DFT (PBEsol) predicts that the (11-20) surface plane of hexagonal tantalum chromium boride (TaCrB4) (P6/mmm) (7.6 Å thick layer) has a net spin moment of 0.09 Bohr magnetons per atom.
DFT (r2SCAN) gives the (100) surface of Cd4FeOSe4 (I-4) (4.5 Å film) a net spin moment of 0.40 Bohr magnetons per atom.
DFT (PBEsol) gives the (100) surface of MgPt2Ni (I4/mmm) (3.9 Å film) a net spin moment of 0.00 Bohr magnetons per atom.
DFT (PBEsol) predicts that the (100) surface of Cs2IrFCl5 (I4mm) (3.6 Å film) has a net spin moment of 0.11 Bohr magnetons per atom.
hybrid DFT (HSE06) predicts that the (100) surface of Mn2Sn3O8 (C2/m) (10.0 Å film) has a net spin moment of 0.77 Bohr magnetons per atom.
DFT (LDA) predicts that the (100) surface plane of tetragonal calcium cobalt phosphide (CaCo2P2) (P4/nmm) (3.8 Å thick layer) has a net spin moment of 0.16 Bohr magnetons per atom.
DFT (r2SCAN) predicts that the (100) surface plane of orthorhombic uranium thallium selenide (U2TlSe6) (Immm) (3.9 Å thick layer) (remark: doubtful) has a net spin moment of 0.48 Bohr magnetons per atom.
hybrid DFT (HSE06) predicts that monoclinic tantalum niobium vanadium oxide (TaNbVO6) (Cm) has a net spin moment of 0.33 Bohr magnetons per atom.
HSEsol gives Rb2MoWBr12 (R-3m) a net spin moment of 0.12 Bohr magnetons per atom.
hybrid DFT (HSE06) predicts that the (11-20) surface plane of trigonal intermetallic FeCo3Pd2 (P3m1) (5.2 Å thick layer) has a net spin moment of 1.65 Bohr magnetons per atom.
hybrid DFT (HSE06) predicts that the (100) surface plane of tetragonal zirconium manganese boride (ZrMn2B2) (I4/mmm) (11.8 Å thick layer) has a net spin moment of 1.00 Bohr magnetons per atom.
DFT (PBEsol) predicts that the (101) surface plane of tetragonal intermetallic Fe5Co4Pd (P4/m) (10.4 Å thick layer) has a net spin moment of 2.16 Bohr magnetons per atom.
hybrid DFT (HSE06) predicts that the (100) surface plane of monoclinic intermetallic Pt2Ni5 (C2/m) (4.0 Å thick layer) has a net spin moment of 0.85 Bohr magnetons per atom.
HSE06+D3(BJ) predicts that monoclinic Hf4VS8Se2 (Cm) has a net spin moment of 0.07 Bohr magnetons per atom.
DFT (PBEsol) gives triclinic intermetallic Fe3PtNi4 (P-1) a net spin moment of 1.39 Bohr magnetons per atom.
DFT (PBEsol) predicts that a film with its surfaces parallel to the (100) planes of intermetallic Ir3Co (≈8 Å thick, Co → Ni substitution at the outermost Co sites) has a net spin moment of 0.21 Bohr magnetons per atom.
DFT (LDA) gives cubic intermetallic CoNi3Mn4 (Im-3m) a net spin moment of 2.20 Bohr magnetons per atom.
DFT (r2SCAN) gives the (11-20) surface plane of rhombohedral intermetallic WCo (R-3m) (4.0 Å thick layer) a net spin moment of 0.78 Bohr magnetons per atom.
DFT (PBEsol) predicts that tetragonal cobalt gallium germanide (Co4Ga3Ge) (P4/mmm) has a net spin moment of 0.18 Bohr magnetons per atom.
PBEsol+SOC predicts that the (110) surface plane of inverse Heusler Fe2CoSi (F-43m) (3.9 Å thick layer) has a net spin moment of 1.47 Bohr magnetons per atom.
DFT (LDA) predicts that monoclinic intermetallic MnPt4Fe2Co3 (P2/m) has a net spin moment of 1.49 Bohr magnetons per atom.
optPBE-vdW gives tetragonal intermetallic Ni4Zn (I4/m) a net spin moment of 0.23 Bohr magnetons per atom.
hybrid DFT (HSE06) predicts that a film with its surfaces parallel to the (100) planes of intermetallic MnAu3 (approximately 8 Å thick) has a net spin moment of 1.18 Bohr magnetons per atom.
PBEsol+SOC predicts that the (100) surface plane of tetragonal Cs2RhF4Cl2 (I4/mmm) (3.5 Å thick layer) has a net spin moment of 0.09 Bohr magnetons per atom.
hybrid DFT (HSE06) gives a film with its surfaces parallel to the (10-10) planes of intermetallic VIrGa (about 12 Å thick, orientation given in the ordered crystal's axes, with silicon in place of the outermost gallium) a net spin moment of 0.28 Bohr magnetons per atom.
DFT (PBEsol) gives monoclinic barium silver vanadium telluride (BaAgVTe3) (P21/m) a net spin moment of 0.34 Bohr magnetons per atom.
r²SCAN+rVV10 gives rhombohedral hafnium vanadium selenide (Hf2VSe6) (R-3) (remark: doubtful: the cells may be in different spin or electronic states, so their differences needn't come from the stated change) a net spin moment of 0.12 Bohr magnetons per atom.
r²SCAN+rVV10 predicts that a two-dimensional structure of rhombohedral manganese platinum sulfide (Mn3PtS8) (R-3m) (2 monolayers) has a net spin moment of 0.75 Bohr magnetons per atom.
PBEsol+SOC predicts that tetragonal intermetallic TmZnSn2 (P4/nmm) has a net spin moment of 0.27 Bohr magnetons per atom.
DFT (r2SCAN) predicts that a film with its surfaces parallel to the (001) planes of intermetallic RuFeIr3 (about 10 Å thick, orientation given in the ordered crystal's axes, with palladium in place of the outermost iridium) (remark: doubtful) has a net spin moment of 0.29 Bohr magnetons per atom.
DFT (r2SCAN) gives a film with its surfaces parallel to the (10-11) planes of FeSn (iron monostannide) (≈8 Å thick, Sn → In substitution at the outermost Sn sites) a net spin moment of 1.34 Bohr magnetons per atom.
DFT (r2SCAN) gives tetragonal intermetallic Ti4CrWGa4 (P4/m) a net spin moment of 0.28 Bohr magnetons per atom.